scalar-relativistic ωB97M-V predicts that a two-atom system of uncharged Sc and As in free space (lowest potential curve found, separated-atom asymptote set to zero) (remark: not checked against measurements) has a pair interaction energy at an interatomic distance of 1.2 Å of 46.77 eV, a pair interaction energy at an interatomic distance of 1.3 Å of 30.51 eV, a pair interaction energy at an interatomic distance of 1.4 Å of 19.81 eV, a pair interaction energy at an interatomic distance of 1.5 Å of 12.50 eV, a pair interaction energy at an interatomic distance of 1.6 Å of 7.584 eV and a pair interaction energy at an interatomic distance of 1.8 Å of 1.644 eV.

RPBE//r2SCAN+rVV10 predicts that the reaction Te (adatom) + P (top layer) → Te (top layer) + P (adatom) (an adatom's exchange into the top layer) on bare GaP(110) (surface supercell of 1.25 nm²) (remark: not checked against measurements) has an energy of reaction of 0.71 eV and a ΔE_rxn, product at the best site found of 0.52 eV.